First-principles data

Crystal & Symmetry & System & experiment & Method & Remark & Ionisation energy [eV] \\
\hline
rock salt silver(I) chloride & - & (001) surface plane, film thickness 5.4 Å & AgCl (Fm-3m): ionisation energy 6 eV (photoemission threshold) & r²SCAN & - & 5.89 \\
ZnO & - & (110) film, about 10 Å thick, with Cd for the outermost Zn & - & GGA-PBE & - & 5.27 \\
SnBiSbTe4 & R3m & sheet, 1 layer & - & PBE0 & doubtful & 5.55 \\
monoclinic PtSSe & P2$_{1}$/m & sheet, layer number N = 1 & - & optB88-vdW & - & 6.05 \\
orthorhombic tantala & Cmmm & (010) surface plane, film thickness 13.0 Å & - & revPBE & - & 5.44 \\
ordered GaTe$_{0.5}$Se$_{0.5}$ & - & sheet & - & PBE+D3(BJ) & - & 5.51 \\
hexagonal germania & - & (0001) surface plane, film thickness 5.6 Å & - & PBEsol+D3 & - & 8.07 \\
rhombohedral ZnSnBr$_{6}$ & R3 & sheet, 2-layer stack & - & HSE06@PBE & - & 7.93 \\